DFT results

When the gas-phase reaction Hf(CH3)2Cp2 + Si(O)(OSiH3)2 → Hf(OSi(CH3)(OSiH3)2)(CH3)Cp2 (second reactant: a molecular model of a silanone, which is an Si=O; surface modeled: silica) is calculated with ωB97X-D3(BJ), the q(Hf) (Hirshfeld, product) is 0.58 e and the partial charge on the reaction-site silicon of the product (Hirshfeld) is 0.54 e.

When the gas-phase reaction HfI4 + Si(O)(OSiH3)2 → Hf(OSiI(OSiH3)2)I3 (second reactant: a molecular model of a silanone, which is an Si=O; surface modeled: silica) is calculated with ωB97X-D3(BJ), the q(Hf) (Hirshfeld, product) is 0.55 e and the partial charge on the reaction-site silicon of the product (Hirshfeld) is 0.52 e.

When the formation of Hf(SiH<sub>2</sub>F)F<sub>3</sub> from HfF<sub>4</sub> and SiH<sub>2</sub> via gas-phase insertion is calculated with ωB97X-D3(BJ), the q(Hf) (Hirshfeld, product) is 0.90 e and the q(Si) (Hirshfeld, product) is 0.24 e.

When the gas-phase reaction Hf(CH3)2Cp2 + cyclo[NHSiH2NHSiH2] → Hf(NHSiH2NHSiH2(cyclo[CHCHCHCHCH]))(CH3)2Cp (second reactant: a molecular model of a silazane ring of two Si; surface modeled: silicon nitride) is calculated with ωB97X-D3(BJ) (remark: the new group bends back onto the metal, which a surface may not allow), the q(Hf) (Hirshfeld, product) is 0.61 e and the partial charge on the reaction-site silicon of the product (Hirshfeld) is 0.38 e.

When the gas-phase reaction HfCpCl3 + cyclo[OSiH2OSiH2] → Hf(OSiH2OSiH2Cl)CpCl2 (second reactant: a molecular model of a siloxane ring of two Si; surface modeled: silica) is calculated with ωB97X-D3(BJ), the q(Hf) (Hirshfeld, product) is 0.64 e and the partial charge on the reaction-site silicon of the product (Hirshfeld) is 0.43 e.